Computed values

At the PET-OMAD-S (machine-learned potential) level, SrYPtGa [Amm2] (remark: without LO-TO splitting) shows a highest optical phonon frequency at Γ of 180 cm^-1.

At the LDA level, tetragonal In3As2P [I-4m2] shows an average volume per atom of 26.4 Å³/atom.

At the r2SCAN level, Rb2NiF6 [Fm-3m] (on the lattice of Cs2NiF6) shows a calculated energy gap of 2.53 eV.

At the r2SCAN-L level, trigonal MgCdZnO3 [P3m1] (uniaxial strain ∥ [1-100]: -1.5%) shows an average volume per atom of 13.3 Å³/atom.

According to PBEsol, tetragonal SrHfAu2 [P4/mmm] has an average volume per atom of 22.6 Å³/atom.

According to LDA, MgScPdCu [F-43m] has a heat of formation of -0.53 eV atom⁻¹.

At the HSE06 level, trigonal InGa2AsSb2 [P3m1] (ε_biax = -4.5% in the (10-10) plane) (remark: without LO-TO splitting) shows a highest optical phonon frequency at Γ of 241 cm^-1.

At the PBEsol level, tetragonal NbRh2Cu [P4/mmm] shows a heat of formation of -0.39 eV atom⁻¹.